First-principles data

At the HSE06 level, a (100) slab of Sr2Sb2Te (space group I4/mmm) (d_slab = 6.4 Å) shows an electron work function of 3.8 eV.
According to r2SCAN, a (11-20) slab of Mg2Ag3In (space group P-3m1) (d_slab = 9.4 Å) has an electron work function of 4.1 eV.
According to HSE06, a (10-10) film of Zr6PdSe2 (about 13 Å thick (on the ordered crystal's own axes), with Sn for the outermost Zr) (remark: doubtful) has an electron work function of 4.4 eV.
According to PBEsol, a thin film exposing the (100) face of ZrCo2P2 (thickness: approx. 7 Å, indexing: ordered cell) has an electron work function of 4.6 eV.
According to HSE06, a (11-20) slab of Ni2CuAl2 (space group R3m) (d_slab = 8.0 Å) has an electron work function of 4.3 eV.
At the r2SCAN level, a (10-10) slab of Sc4RhPd2Au (space group R-3m) (d_slab = 6.7 Å) shows an electron work function of 3.4 eV.
According to r2SCAN+SOC, a (110) slab of Pd8Zn2Sb (space group C2/m) (d_slab = 7.7 Å) has an electron work function of 4.5 eV.
According to WC, the (100) surface of Nb5In2 (space group C2/m) (9.9 Å film) has an electron work function of 3.4 eV.
At the MS-B86bl level, a (110) slab of Zr4PtCu (space group P4/mmm) (d_slab = 9.3 Å) shows an electron work function of 3.6 eV.
At the HSE06 level, a (110) slab of NbRh2Al (space group P4/mmm) (d_slab = 6.1 Å) shows an electron work function of 4.5 eV.
At the vdW-DF-cx level, a (110) slab of Y4CTe2 (space group C2/m) (d_slab = 10.9 Å) shows an electron work function of 2.2 eV.
According to r2SCAN, a (100) slab of MoB-type WB (d_slab = 7.8 Å) has an electron work function of 4.7 eV.
At the r2SCAN level, a (100) slab of Hf2Ti4In3 (space group C2/m) (d_slab = 20.7 Å) shows an electron work function of 3.9 eV.
At the r2SCAN+SOC level, the (110) surface of Ag4TeSe5 (space group I4/m) (6.2 Å film) shows an electron work function of 5.3 eV.
According to r2SCAN, a (110) slab of Hf2NiC (space group Cmcm) (d_slab = 13.1 Å) has an electron work function of 3.4 eV.
According to vdW-DF-C09, a (11-20) slab of YGa3Al2 (space group P-3m1) (d_slab = 4.5 Å) has an electron work function of 4.0 eV.